Q: What does detailed balance with unit sticking on r2SCAN+rVV10//rev-vdW-DF2 give for C₂H₄ adsorbed on the Si-terminated (112) surface of tetragonal MoSi₂ (remark: the same calculation in rev-vdW-DF2 missed its lab check on binding energies)?
A: The log10 of the desorption rate constant in s⁻¹ (200 °C) is 1.6, the log10 of the desorption rate constant in s⁻¹ (300 °C) is 4.3 and the log10 of the desorption rate constant in s⁻¹ (400 °C) is 6.1.

Task: estimate the RPBE//rev-vdW-DF2 result for CH2CC adsorbed on Co(0001) (remark: the same calculation in rev-vdW-DF2 missed its lab check).
Answer: formation energy (against CH4(g) and H2(g)) 4.74 eV

Q: What does GGA-PBEsol give for La-doped m-Hf₀.₅Zr₀.₅O₂ (P21/c), 12.5 cat% La, with 3.12% compensating O vacancies (stress-free, one quasi-random Hf14Zr14La4O62 cell) (remark: not checked against measurements)?
A: The shortest edge of the pseudocubic cell is 5.193 Å, the middle edge of the pseudocubic cell is 5.243 Å and the longest edge of the pseudocubic cell is 5.336 Å.

Q: What does HSE06 on r2SCAN geometries give for an O atom (bonded to 2 In and 1 Ga; 2.94 Å from the defect) at an O vacancy holding one H (charge +1; as H on metal; the missing O was bonded to 4 In; nearest metals In at 2.0 Å, In at 2.3 Å, In at 2.5 Å, In at 2.7 Å and In at 3.6 Å) in non-crystalline In–Ga–Zn oxide with [In]:[Ga]:[Zn] = 2:1:1 (remark: such values missed their lab check; a learned potential made the glass)?
A: The quadrupole coupling C_Q of ¹⁷O is 6.17 MHz.

Task: estimate the r2SCAN+rVV10 result for the band of the symmetric C-H stretch of CH3 bonded to Si (2 modes per cell) at the reacting site after the step N-H* + SiMe3Cl → N-SiMe2Cl* + CH4 on β-Si3N4(0001) with 6.0 NH2 and 6.0 NH per nm² (1.5 nm² cell) (remark: not checked against measurements; the product may have lower forms).
Answer: infrared intensity (per cell, field normal to the surface) 3.5 km/mol

Q: What does transition-state theory with Eckart tunneling on PW6B95-D3(BJ)//ωB97X-D3(BJ) give for the gas-phase reaction CH3CH2OH + SiH(NH2)3 → H2 + Si(NH2)3(OCH2CH3) (second reactant: a molecular model of a hydride on nitride; surface modeled: silicon nitride) (remark: not checked against measurements)?
A: The log10 of the rate constant in cm³ molecule⁻¹ s⁻¹ (100 °C, high-pressure limit) is -29.9, the log10 of the rate constant in cm³ molecule⁻¹ s⁻¹ (200 °C, high-pressure limit) is -26.8, the log10 of the rate constant in cm³ molecule⁻¹ s⁻¹ (300 °C, high-pressure limit) is -24.8 and the log10 of the rate constant in cm³ molecule⁻¹ s⁻¹ (400 °C, high-pressure limit) is -23.4.

Q: What does HSE06+D3(BJ)//r2SCAN+rVV10 give for 4-atom tungsten nucleus on α-cristobalite SiO₂(101) bearing 4.9 single (non-geminal) silanols per nm² (unreacted with the surface) (remark: the same calculation in r2SCAN+rVV10 missed its lab check; may include a change of the surface itself; rests on an intact structure that is metastable against reacting with the surface)?
A: The energy of the heaped or upright form less the flat-lying form is 0.28 eV.

Task: estimate the HSE06 ΔSCF on r2SCAN geometries result for the complex formed by an oxygen self-interstitial and a tin dopant on a gallium site in InGaZnO₄ [P2/m] (Ga and Zn ordered in rows, charge -1, atom: O with 2 Zn at 1.87 to 1.88 Å, 1 Sn at 1.93 Å and 1 O at 2.44 Å, part of the defect) (remark: such values missed their lab check).
Answer: core-level O 1s binding-energy shift (relative to the mean over O's sites in the perfect crystal) -2.21 eV

Q: What does PBEsol ΔSCF on HSE06 geometries give for an O atom (bonded to 3 Hf at 2.08 to 2.48 Å and 1 In at 2.21 Å; 2.4 Å into the amorphous HfO2 from the interface) in a stack of a-HfO₂ on a-In₂O₃ (remark: atoms' shifts narrowly missed their lab check; one small model of the interface; includes this model's interface dipole)?
A: The core-level O 1s binding-energy shift (relative to the mean line inside the amorphous In2O3) is 0.14 eV, the initial-state part of the O 1s shift (relative to the mean line inside the amorphous In2O3) is -0.23 eV and the final-state (screening) part of the O 1s shift (relative to the mean line inside the amorphous In2O3) is 0.37 eV.

Q: What does CCSD(T)//ωB97X-D3(BJ) give for the gas-phase ion-pair process e⁻ + C₂F₅CN → C₂F₅⁺ + CN⁻ + e⁻ (parent molecule: pentafluoropropionitrile) (remark: not checked against measurements)?
A: The thermochemical threshold energy at 0 K is 10.13 eV.

Q: What does binary-encounter-Bethe (BEB) theory on Hartree-Fock orbitals with an ωB97M-V threshold give for gaseous Ru(PF3)4 (name: tetrakis(trifluorophosphine)ruthenium) (remark: not checked against measurements; Hartree-Fock's electronic state may differ from DFT's)?
A: The total electron-impact ionization cross section at 70 eV is 22.2 Å², the total electron-impact ionization cross section at 100 eV is 23.8 Å², the total electron-impact ionization cross section at 200 eV is 21.8 Å², the total electron-impact ionization cross section at 500 eV is 14.3 Å² and the total electron-impact ionization cross section at 1000 eV is 9.13 Å².

Task: estimate the RPBE on r2SCAN+rVV10 geometries result for an MFM capacitor at V = 0 (film: Pca21 Hf₀.₅Zr₀.₅O₂ (111), both electrodes: Ru (0001)) (6 cation planes thick, ordered alloy, hcp Ru strained to fit the film, abrupt single-domain model, polarization counted from cubic fluorite, with 1/2 F added for each outermost cation at its top interface, polarized away from the top interface) (remark: not checked against measurements; includes any change in the interface's reconstruction).
Answer: energy change from the stoichiometric interface (relative to F2 at 0 K, uncorrected) -3.07 eV per F added